{"formula": "NaZn2In2", "sg": "I4/mmm, #139", "xc": "PET-OMat-S (machine-learned potential)", "lowest optical phonon frequency at Γ (imaginary shown as negative) [cm⁻¹]": 33.79}
{"formula": "K3NaTe2O8", "sg": "P-3m1, #164", "xc": "HSE06@PBE", "calculated E_g^dir [eV]": 4.497}
{"formula": "Sn2CGe", "sg": "P-4m2, #115", "case": "at 6 gigapascals", "xc": "DFT-LDA", "volume per atom [Å^3/atom]": 19.4}
{"formula": "Y4GaN5", "sg": "R-3m, #166", "xc": "DFT (PBE)", "volume per atom [Å^3/atom]": 13.8}
{"formula": "AuInO2", "sg": "R-3m, #166", "case": "using the AgInO2 cell parameters", "xc": "DFT-LDA", "electronic density of states near the Fermi level (within about 0.2 eV) [states/eV per atom]": 0.160, "Fermi velocity averaged over the Fermi surface [10⁵ m/s]": 2.024}
{"formula": "Ti3Co3GeSi2", "sg": "P-6, #174", "xc": "SevenNet-0 (machine-learned potential)", "remark": "without LO-TO splitting", "maximum zone-center phonon frequency (no LO-TO splitting) [cm⁻¹]": 389}
{"formula": "Si2GeO6", "sg": "C222, #21", "xc": "HSE06@PBE", "calculated E_g [eV]": 6.55}
{"formula": "ordered W0.5Mo0.5Te2", "sg": "P-3m1, #164", "xc": "rev-vdW-DF2", "volume per atom [Å^3/atom]": 25.6}
{"formula": "Sr3IrFeO6", "sg": "R-3c, #167", "xc": "DFT (r2SCAN)", "maximum spin magnetic moment on a single atom [μB]": 4.000}
{"formula": "Sn7Si5", "sg": "Cm, #8", "xc": "DFT (PBE)", "volume per atom [Å^3/atom]": 29.1}
{"formula": "B2NP", "sg": "R3m", "xc": "DFT-LDA", "E_f [eV/atom]": -0.49}
{"formula": "HfGeTa2O8", "sg": "Pmm2, #25", "xc": "DFT (r2SCAN)", "remark": "doubtful: it includes the strain energy of another functional's geometry", "E_f [eV/atom]": -2.68}